DFT results

| compound | symmetry | system | method | remark | result |
|---|---|---|---|---|---|
| 3C-silicon carbide | No. 216 | N on the C site neighboring a vacancy on the C sublattice, 3C polytype, charge 0, spin 1/2, about Cs symmetry, nucleus: Si with 4 C at 1.88 to 1.89 Å, 3.06 Å from the atom with the most spin, mean of 2 alike | r2SCAN on HSE06 geometries | - | Voronoi atomic spin population ρ 0.014 electrons |
| c-silicon | - | Ge–vacancy pair, charge -1, spin 3/2, about C3v symmetry, nucleus: Si with 4 Si at 2.36 to 2.37 Å, 3.94 Å from the atom with the most spin, mean of 3 alike | PBEsol on HSE06 geometries | the ground state is unsure | Voronoi atomic spin population ρ 0.033 electrons |
| monoclinic hafnium oxide | - | Ru on the Hf site, charge +2, spin 1, about C1 symmetry, nucleus: Ru with 7 O at 1.85 to 2.13 Å, part of the defect and with the most spin | PBEsol on HSE06 geometries | - | Voronoi atomic spin population ρ 1.168 electrons |
| zinc-blende InP | F-43m | O on P's site, charge 0, spin 1/2, about Td symmetry, nucleus: P with 4 In at 2.56 to 2.57 Å, 8.32 Å from the atom with the most spin, mean of 12 alike | PBEsol on HSE06 geometries | - | Voronoi atomic spin population ρ 0.007 electrons |
| α-quartz silica | - | interstitial Pt atom, charge +1, spin 1/2, about C2 symmetry, nucleus: Si with 4 O at 1.59 to 1.68 Å, 2.92 Å from the atom with the most spin, mean of 2 alike | DD-PBE0 on HSE06 geometries | - | Voronoi atomic spin population ρ 0.001 electrons |
| monoclinic zirconia | - | interstitial F atom neighboring an interstitial H atom, charge -1, spin 1/2, about C1 symmetry, nucleus: F with 3 Zr at 2.11 to 2.48 Å and 2 O at 2.26 to 2.27 Å, part of the defect, 3.43 Å from the atom with the most spin | PBEsol on HSE06 geometries | this charge is never the stable one | Voronoi atomic spin population ρ 0.004 electrons |
| HfZrO4 | Pc | Cu on Hf's site, polar orthorhombic phase, Hf and Zr in alternate (001) planes, charge -2, spin 1/2, about C1 symmetry, nucleus: Zr with 7 O at 2.02 to 2.37 Å, 3.62 Å from the atom with the most spin | r2SCAN on HSE06 geometries | - | Voronoi atomic spin population ρ 0.002 electrons |
| β-Si3N4 | P63/m | Ti on Si's site next to a vacancy of N, charge -3, spin 1, on the N site with 3 Si at a mean 1.74 Å, about Cs symmetry, nucleus: Si with 4 N at 1.67 to 1.74 Å, 4.96 Å from the atom with the most spin, mean of 2 alike | r2SCAN on HSE06 geometries | the ground state is unsure | Voronoi atomic spin population ρ 0.006 electrons |
| tetragonal rutile tin dioxide | - | Mg on the Sn site, charge -1, spin 1/2, about Cs symmetry, nucleus: Sn with 6 O at 2.01 to 2.08 Å, 4.66 Å from the atom with the most spin | DD-PBE0 on HSE06 geometries | - | Voronoi atomic spin population ρ 0.000 electrons |
| zincblende Si0.5Ge0.5 | No. 216 | vacancy on the Ge sublattice neighboring an interstitial F atom, an ordered alloy, charge -2, spin 1/2, about Cs symmetry, nucleus: F with 1 Si at 1.62 Å, part of the defect, 2.77 Å from the atom with the most spin | HSE06 | - | Voronoi atomic spin population ρ 0.025 electrons; p-orbital spin population in the atom's PAW sphere 0.007 electrons |
| diamond-cubic germanium | - | N on a lattice site, at the measured lattice, charge 0, spin 1/2, about C3v symmetry, nucleus: Ge with 4 Ge at 2.45 to 2.47 Å, 6.35 Å from the atom with the most spin, mean of 6 alike | HSE06 | probably depends on the cell's size; sensitive to the k-mesh | Voronoi atomic spin population ρ 0.009 electrons; s contribution to the site's PAW-sphere spin magnetisation 0.003 electrons; p-orbital spin population in the atom's PAW sphere 0.003 electrons |